DFT results

HgAg₂GeSeS₃ [Pmn2₁], start: r²SCAN, carriers: electrons by G₀W₀@r²SCAN => minimum eigenvalue of the G0W0 electron effective mass tensor 0.14 m₀, G0W0 electron effective mass along the heaviest direction 0.14 m₀, assured electron DOS mass mde from one-shot GW 0.13 m₀, Nv*K* (electrons, G_0W_0) 0.9, assured Nv*K* for electrons from one-shot GW 0.9
zinc-blende BeSe, start: r²SCAN, carriers: electrons by G₀W₀@r²SCAN => minimum eigenvalue of the G0W0 electron effective mass tensor 0.35 m₀, G0W0 electron effective mass along the heaviest direction 0.35 m₀, assured electron DOS mass mde from one-shot GW 0.81 m₀, Nv*K* (electrons, G_0W_0) 3.6, assured Nv*K* for electrons from one-shot GW 3.6
InBiTe [Pbam], start: r²SCAN, carriers: electrons by G₀W₀@r²SCAN => minimum eigenvalue of the G0W0 electron effective mass tensor 0.06 m₀, G0W0 electron effective mass along the heaviest direction 0.16 m₀, assured electron DOS mass mde from one-shot GW 0.15 m₀, Nv*K* (electrons, G_0W_0) 1.8, assured Nv*K* for electrons from one-shot GW 1.8